PBEsol predicts that tetragonal FrMnBi [P4/nmm] has a crystallographic density Dx of 7.695 g/cm³, an avg. NN distance rNN of 3.132 Å, a length of lattice vector a of 4.724 Å, a lattice parameter c of 9.415 Å and a ⟨d⟩ from the Bi site to its 4 NNs of 2.812 Å.
r2SCAN predicts that Mg2Sc2Pt3 [R-3m] (+3% biaxial strain in the (0001) plane) has a length of lattice vector a of 4.716 Å, a lattice parameter c of 20.92 Å, a crystallographic density Dx of 8.950 g/cm³, an avg. NN distance rNN of 2.660 Å, a shortest Pt–neighbor distance in the first coordination shell of 2.636 Å and a distance from Pt to its farthest first-shell neighbor of 3.172 Å.